{"formula": "HgAgHf6 (221) surface", "sg": "Pm-3", "xc": "r²SCAN+rVV10", "work function [eV]": 3.75}
{"formula": "Ta4Zr5C5N4 (01-18) surface", "sg": "R-3m", "xc": "DFT (r2SCAN)", "work function [eV]": 3.65}
{"formula": "AuThH (130) surface", "sg": "Cmcm", "xc": "DFT (r2SCAN)", "work function [eV]": 3.20}
{"formula": "InTiB (0001) surface", "sg": "P-3m1", "xc": "DFT (r2SCAN)", "work function [eV]": 4.16}